{"compound": "monoclinic ZrO2", "space_group": "P21/c", "system": "Ag on Zr's site, charge +2, spin 1/2, about C1 symmetry", "method": "PBEsol on HSE06 geometries", "remark": "a lower, rearranged state exists", "net unpaired spin on all silver atoms combined [electrons]": 0.00, "net unpaired spin on all oxygen atoms combined [electrons]": 1.03, "net unpaired spin on all zirconium atoms combined [electrons]": -0.03}
{"compound": "bare amorphous InGaZnO4", "system": "one impact of a neutral 25 eV Ar atom, incident along the normal, on a line that passes 1.57 Å from Ga 1.9 Å below the top and 1.76 Å from O 2.2 Å below the top, slab at 0 K", "method": "DFT (r2SCAN)", "remark": "not checked against measurements; one trajectory, not a mean; a learned potential made the glass", "lasting energy change of the relaxed slab holding the Ar and whatever left it, at rest, relative to the untouched slab and the free projectile [eV]": 1.92}